Computed values

gaseous Y(iPr-fmd), name: (N,N'-diisopropylformamidinato)yttrium by ωB97X-D3(BJ) -> Hirshfeld charge on the Y atom 0.15 e, Hirshfeld charge on the N,N'-diisopropylformamidinato ligand -0.15 e
gaseous YCl2I⁺, doublet, cation of: dichloroiodoyttrium by ωB97X-D3(BJ) -> Hirshfeld charge on the Y atom 1.01 e, least positive Hirshfeld charge on one Cl atom -0.18 e, most positive Hirshfeld charge on one Cl atom -0.12 e, Hirshfeld charge on the I atom 0.28 e, Hirshfeld spin population on the Y atom 0.01, lowest Hirshfeld spin population on one Cl atom 0.00
gaseous Y(OH)3, name: trihydroxoyttrium by ωB97X-D3(BJ) -> Hirshfeld charge on the Y atom 0.99 e, Hirshfeld charge on each hydroxo ligand -0.33 e
gaseous Y(tBu)Cl2⁻, doublet, anion of: (tert-butyl)dichloroyttrium by ωB97X-D3(BJ) -> Hirshfeld charge on the Y atom 0.17 e, Hirshfeld charge on the tert-butyl ligand -0.39 e, Hirshfeld charge on each Cl atom -0.39 e, Hirshfeld spin population on the Y atom 0.85, Hirshfeld spin population on the tert-butyl ligand 0.12, Hirshfeld spin population on each Cl atom 0.02
gaseous Y(MeCp)3⁻, doublet, anion of: tris(methylcyclopentadienyl)yttrium by ωB97X-D3(BJ) (remark: more diffuse functions might bind the anion more) -> Hirshfeld charge on the Y atom 0.40 e, least positive Hirshfeld charge on one methylcyclopentadienyl ligand -0.47 e, most positive Hirshfeld charge on one methylcyclopentadienyl ligand -0.46 e, Hirshfeld spin population on the Y atom 0.57, Hirshfeld spin population on each methylcyclopentadienyl ligand 0.14
gaseous YF3⁺, doublet, cation of: yttrium trifluoride by ωB97X-D3(BJ) -> Hirshfeld charge on the Y atom 1.45 e, least positive Hirshfeld charge on one F atom -0.28 e, most positive Hirshfeld charge on one F atom -0.08 e, Hirshfeld spin population on the Y atom -0.02, lowest Hirshfeld spin population on one F atom 0.00, highest Hirshfeld spin population on one F atom 0.51
gaseous YH⁻, doublet, anion of: yttrium monohydride by ωB97X-D3(BJ) -> Hirshfeld charge on the Y atom -0.68 e, Hirshfeld charge on the H atom -0.32 e, Hirshfeld spin population on the Y atom 0.99, Hirshfeld spin population on the H atom 0.00
gaseous YCl2, name: yttrium dichloride by ωB97X-D3(BJ) -> Hirshfeld charge on the Y atom 0.60 e, Hirshfeld charge on each Cl atom -0.30 e, Hirshfeld spin population on the Y atom 0.96, Hirshfeld spin population on each Cl atom 0.02
gaseous YOCl⁺, doublet, cation of: chlorooxoyttrium by ωB97X-D3(BJ) -> Hirshfeld charge on the Y atom 1.39 e, Hirshfeld charge on the O atom -0.24 e, Hirshfeld charge on the Cl atom -0.15 e, Hirshfeld spin population on the Y atom 0.04, Hirshfeld spin population on the O atom 0.93, Hirshfeld spin population on the Cl atom 0.02
gaseous YCl3(PH3), name: trichloro(phosphine)yttrium by ωB97X-D3(BJ) -> Hirshfeld charge on the Y atom 0.63 e, Hirshfeld charge on each Cl atom -0.31 e, Hirshfeld charge on the phosphine ligand 0.30 e
gaseous YCl2(OEt), name: dichloro(ethoxo)yttrium by ωB97X-D3(BJ) -> Hirshfeld charge on the Y atom 0.91 e, Hirshfeld charge on each Cl atom -0.33 e, Hirshfeld charge on the ethoxo ligand -0.26 e
gaseous YH⁺, doublet, cation of: yttrium monohydride by ωB97X-D3(BJ) -> Hirshfeld charge on the Y atom 1.18 e, Hirshfeld charge on the H atom -0.18 e, Hirshfeld spin population on the Y atom 1.00, Hirshfeld spin population on the H atom 0.00
gaseous YOCl⁻, doublet, anion of: chlorooxoyttrium by ωB97X-D3(BJ) -> Hirshfeld charge on the Y atom 0.14 e, Hirshfeld charge on the O atom -0.69 e, Hirshfeld charge on the Cl atom -0.45 e, Hirshfeld spin population on the Y atom 0.98, Hirshfeld spin population on the O atom 0.00, Hirshfeld spin population on the Cl atom 0.02
gaseous YI2⁺, singlet, cation of: yttrium diiodide by ωB97X-D3(BJ) -> Hirshfeld charge on the Y atom 1.07 e, Hirshfeld charge on each I atom -0.04 e
gaseous Y(OMe)⁺, doublet, cation of: methoxoyttrium by ωB97X-D3(BJ) -> Hirshfeld charge on the Y atom 1.12 e, Hirshfeld charge on the methoxo ligand -0.12 e, Hirshfeld spin population on the Y atom 0.98, Hirshfeld spin population on the methoxo ligand 0.02
gaseous YCl3(OH2), name: aquatrichloroyttrium by ωB97X-D3(BJ) -> Hirshfeld charge on the Y atom 0.69 e, least positive Hirshfeld charge on one Cl atom -0.32 e, most positive Hirshfeld charge on one Cl atom -0.31 e, Hirshfeld charge on the aqua ligand 0.26 e
gaseous YI, name: yttrium monoiodide by ωB97X-D3(BJ) -> Hirshfeld charge on the Y atom 0.23 e, Hirshfeld charge on the I atom -0.23 e
gaseous Y(SiH3)3, name: tris(silyl)yttrium by ωB97X-D3(BJ) -> Hirshfeld charge on the Y atom 0.77 e, Hirshfeld charge on each silyl ligand -0.26 e
gaseous YMe2(OH)⁺, doublet, cation of: hydroxodimethylyttrium by ωB97X-D3(BJ) -> Hirshfeld charge on the Y atom 1.14 e, least positive Hirshfeld charge on one methyl ligand -0.20 e, most positive Hirshfeld charge on one methyl ligand 0.28 e, Hirshfeld charge on the hydroxo ligand -0.21 e, Hirshfeld spin population on the Y atom 0.15, lowest Hirshfeld spin population on one methyl ligand 0.01
gaseous Y(vinyl)Cl2⁻, doublet, anion of: dichloro(vinyl)yttrium by ωB97X-D3(BJ) -> Hirshfeld charge on the Y atom 0.20 e, Hirshfeld charge on the vinyl ligand -0.39 e, Hirshfeld charge on each Cl atom -0.40 e, Hirshfeld spin population on the Y atom 0.88, Hirshfeld spin population on the vinyl ligand 0.09, Hirshfeld spin population on each Cl atom 0.02